Crystal & Space group & Case & Functional & Remark & Result \\
\hline
a shorted capacitor of polar (Pca21) HfO2 (111) between Ru(0001) electrodes & - & 6 cation planes thick, hcp Ru strained to fit the film, abrupt single-domain model, polarization counted from cubic fluorite, with 1/2 O removed and 1/2 F added for each outermost cation at its top interface, polarized away from the top interface & PBEsol on r²SCAN+rVV10 geometries & not checked against measurements & ΔΦ_Bn (top interface, vs. stoichiometric interface) -0.22 eV \\
reaction Rh(CH2CHCHCH2)(Cp)* → Rh(CH2CHCHCH)(Cp)* + H* on Rh(111) precovered with 1.9 (Cp) per nm² & - & simulation cell of 1.57 nm² in the surface plane & harmonic transition-state theory on RPBE//rev-vdW-DF2 & may be too fast, as any rise to the separated fragments isn't counted & log10 of the reactive sticking probability at 300 °C, assuming no blocking by the layer -24.0 \\
bilayer of GaSe-type GaInTe2 (Te-Ga-In-Te from the bottom) with its upper layer shifted 1/6 of the cell's long diagonal from AbbA AccA stacking & - & sites lettered from the bottom, anions in capitals, AbbA BaaB is at 1/3 & r²SCAN+rVV10 & not checked against measurements & energy referenced to the AbbA BaaB stacking configuration 56.53 meV per unit cell; interlayer spacing d (between the facing atomic planes) 3.931 angstrom; Δφ (electrostatic potential in vacuum, above minus below) -215.9 mV \\
substitutional Pt on the Ru site in amorphous Ru70Ta30 & - & averaged over sites & r2SCAN meta-GGA & this method missed its lab check; a learned potential made the glass; sites were chosen for an easy hop of the host's atom & activation energy offset from ruthenium self-diffusion by vacancy hopping (migration energy difference minus vacancy binding energy) -0.36 eV \\
AlI3* → AlI2* + I* step on an Al3Sc(111) slab with Al/Sc termination and 2.5 acac per nm² already adsorbed & - & 2.03 nm² cell, acac: acetylacetonate & r²SCAN+rVV10//rev-vdW-DF2 & the same calculation in rev-vdW-DF2 missed its lab check on clean surfaces' barriers; the layer rearranges into a higher form than its reference, and a lower one may exist; the clean surface's cell may differ in width & ΔΔE_TS (covered − clean, each vs. gas phase) 0.73 eV \\
amorphous SiO2 surface bearing 4.1 OH groups per nm² & - & reaction O-H* + O-SiI3* → (O)2SiI2* + HI (later ligand exchange; following O-H* + SiI4 → O-SiI3* + HI; the grafted Si is bonded to one O of the surface), 1.45 nm² slab cell & ωB97M-V//r²SCAN+rVV10 & not checked against measurements; one patch of a glass that a learned potential made & ΔE to the non-interacting products (reaction energy) 0.33 eV; reaction energy with products still adsorbed -0.01 eV; desorption energy of the gaseous product 0.34 eV \\
amorphous In-Zn-O with In:Zn = 5:1 & - & In atom (with a share of the trapped electrons; neighbours O at 2.12, 2.15 and 2.18 Å; nearest metal Zn at 2.76 Å; 1.23 Å from the defect) at an O vacancy (charge 0; the missing O was bonded to 2 In and 1 Zn; nearest metals In at 1.2 Å, In at 2.1 Å, Zn at 2.2 Å, Zn at 3.1 Å and In at 3.4 Å) & LAK ΔSCF on r²SCAN geometries & not checked against measurements; a learned potential made the glass & ΔE_B(In 3d) with respect to the pristine-film In average -0.04 eV \\
ZnO & P6_3mc & wurtzite, under hydrostatic tensile stress & r2SCAN meta-GGA & - & minimum Christoffel stiffness over all directions and polarisations (10% mean linear strain) 22.6 GPa \\
extra H atom at an interstitial site near the amorphous ZrO2/amorphous Al2O3 interface & - & z = 1.4 Å into a-Al2O3 (z = 0 at interface 2), nearest bonded atoms 1 O at q = +1 and 1 Zr at q = -1 & r2SCAN meta-GGA & one site in one model; includes a wider rearrangement of the stack; its depth differs with its charge; the same calculation in HSE06 missed its lab check & ε(+1/-1) − E_VBM, a-ZrO2 3.30 eV \\
O dangling bond (backed by three Hf) with F in place of the O near the interface of amorphous HfO2 on monolayer MoS2 & - & 1.5 Å into the a-HfO2 from interface 2 & HISS & one site in one model; shallow levels aren't counted & charge state of lowest formation energy for E_F from E_v to E_c of monolayer MoS2 0.00 e \\
amorphous In-Ga oxide (In:Ga = 1:2) & - & In atom (bonded to 5 O; 3.99 Å from the defect) at an O vacancy holding one H (charge +1; as H on metal; the missing O was bonded to 3 Ga; nearest metals Ga at 1.6 Å, Ga at 2.8 Å, Ga at 2.9 Å, In at 3.1 Å and Ga at 3.5 Å) & r2SCAN meta-GGA & not checked against measurements; a learned potential made the glass; without the cell's charged background, about 0.2 eV higher per unit of positive charge; with the core hole its sign may differ & In 1s binding energy shift without final-state effects, relative to the In average in the defect-free film 0.25 eV; In 1s binding energy shift in the initial-state approximation, relative to the same atom without the defect 0.03 eV \\
amorphous phase of In-Ga-Zn-O with 1:3:6 cation stoichiometry & - & O atom (neighbours Zn at 1.92 Å (which has 3 O), Zn at 1.96 Å (4 O), Zn at 2.03 Å (3 O), In at 2.35 Å (5 O); 2.66 Å from the defect) at an O vacancy (charge 0; the missing O was bonded to 1 Ga and 3 Zn; nearest metals Zn at 1.4 Å, Ga at 1.6 Å, Zn at 2.4 Å, Zn at 2.6 Å and Zn at 3.3 Å) & HSE06 on r²SCAN geometries & such values missed their lab check; a learned potential made the glass; includes a lasting rearrangement of the glass & ¹⁷O NMR quadrupolar coupling parameter C_Q -4.24 MHz; asymmetry parameter of the nuclear quadrupole interaction 0.11 \\
bare (0001)-oriented β-Si3N4 surface & - & Si atom (bonded to H and 3 C) of intact adsorbed SiHMe3, 0.67 nm⁻² coverage & r²SCAN+rVV10 & the surface is metastable, as it has a lower form; at best metastable, as a reacted form is lower & length of the Si–H bond 1.59 angstrom; shortest Si–C bond length 1.84 angstrom; maximum bond distance r_max(Si–C) 1.85 angstrom; z coordinate relative to the highest non-hydrogen atom of the slab without adsorbate 2.3 angstrom \\
reaction Ir(cod)(Cp)* + H* → Ir(cod)* + CpH* on Ir(100) & - & cod: 1,5-cyclooctadiene & harmonic transition-state theory on RPBE//rev-vdW-DF2 & the path may rise further; only an estimate, as no saddle converged & lg(k_f/s⁻¹) at 200 °C, site-normalised, unit coverages 8.6; lg(k_f/s⁻¹) at 300 °C, site-normalised, unit coverages 9.2; lg(k_f/s⁻¹) at 400 °C, site-normalised, unit coverages 9.7; log10 of the reverse rate constant in s⁻¹ at 300 °C, per site at unit coverages -12.1 \\
bixbyite In2O3 & Ia-3 & Te on O's site, net spin 0 μB at charge +6 and 1 μB at charge +5, in a metastable form at charge +6 & HSE06 hybrid DFT & it has rearranged away from the named sites; a lower state was found; one charge is never the lowest (negative U); an unsure charge correction; from an extrapolated curve; such values missed their lab check & Franck–Condon energy E_FC in final charge state +5, from the ground-state geometry of initial charge state +6 1.92 eV \\
the reactant complex of the gas-phase oxidative addition CoCl2 + HI → CoHCl2I & - & quartet & ωB97X-D3(BJ) & - & iodine–hydrogen distance for the bond that the reaction cleaves 1.61 angstrom; Mayer bond order of the I–H bond broken in the reaction 0.96; Co–I distance (bond formed in the reaction) 2.71 angstrom; Mayer bond order of the new Co–I bond made by the reaction 0.46; Co–H distance (bond formed in the reaction) 3.28 angstrom; Mayer bond order of the new Co–H bond made by the reaction 0.00 \\